DFT-r2SCAN predicts that a cobalt-on-nickel substitution (CoNi) in MgNiSi (magnesium nickel silicide) (Pnma, No. 62) (1 in every 8 substituted) has an electronic DOS in a window of about ±0.4 eV centered on the Fermi energy of 0.347 states/eV per atom. r2SCAN+D3(BJ) predicts that an indium-on-tin substitution (InSn) (site 2 of 4) in TaSn4S6Se4 (P3m1, No. 156) (1 in every 12 substituted) has a ΔE_sub of 0.55 eV. DFT-HSE06 gives the (110) surface plane of AuO (gold oxide) (P21/c, No. 14) (14.0 Å thick film) an ionization energy of 6.82 eV. DFT-PBEsol gives MgFeO2 (P4/mmm) a net magnetic moment μ of 1.00 μB/atom. HISS predicts that the (110) surface plane of WMn2Si (tungsten manganese silicide) (Fm-3m, No. 225) (6.1 Å thick film) (remark: doubtful) has a work function φ of 4.67 eV. PBEsol+SOC gives BaMnAs2O8 (C2/m) (remark: not the ground state) a net magnetic moment μ of 0.25 μB/atom. DFT-HSE06 predicts that the neutral oxygen interstitial (O_{i}) in calcium hexafluorosilicate (CaSiF6) (R-3, No. 148) (32-atom supercell, elemental reference states) (remark: doubtful: it includes the strain energy of another functional's geometry) has a formation energy E_f of 2.72 eV. PET-MAD-S 1.6 (machine-learned potential) gives BeHfSi (P63/mmc) a formation energy per atom of -0.68 eV/atom. DFT-r2SCAN gives intermetallic Cr2Fe4AlGa (P-4m2, No. 115) an electronic DOS in a window of about ±0.4 eV centered on the Fermi energy of 0.862 states/eV per atom, a spin polarization ratio near the Fermi energy of 22.97 %, a max. atomic spin moment ms of 2.772 μB and an alloy formation enthalpy from the F-43m parent compounds CrFe2Al and CrFe2Ga of -1.171 meV atom⁻¹. r2SCAN+rVV10 predicts that Ge substituting for Sb in Sr3BSbO3 (P63/mmc) (1 in 6) has a ΔE_sub of 2.55 eV. DFT-r2SCAN gives a mercury-on-zinc substitution (HgZn) in intermetallic CaAu2AgZn2 (P-3m1, No. 164) (1 in every 12 substituted) a ΔE_sub of 0.33 eV. r2SCAN-L predicts that a neutral titanium-on-strontium antisite (TiSr) (site 1 of 2) in Sr3Ti2SnO9 (strontium titanium tin oxide) (P-3m1, No. 164) (30-atom supercell, elemental reference states) (remark: doubtful: it includes the strain energy of another functional's geometry) has a formation energy E_f of 4.23 eV.